Computed values

[PET-OMat-S (machine-learned potential)] TaRh (space group #129), Mo replacing Ta, substitution level 1/16: substitution energy = 0.74 eV